First-principles data

[HSE06 + one-dimensional multiphonon theory] indium gallium zinc oxide (P2/m), Zn on the Ga site complexed with H in an interstitial position, cation-ordered cell, M = 1 μB at charge +1, M = 0 μB at charge 0 (remark: other routes probably dominate; such values missed their lab check badly, and real capture can be far faster): electron capture cross-section σn at 300 K via direct multiphonon emission, defect charge q = +1 before capture = 1.1e-23 cm², electron capture cross-section σn at 450 K via direct multiphonon emission, defect charge q = +1 before capture = 3.3e-22 cm², nonradiative electron capture coefficient at 300 K, direct multiphonon emission, for a center initially in charge state +1 = 2.6e-16 cm³/s, activation energy of the electron capture cross-section near 300 K, charge state +1 = 0.21 eV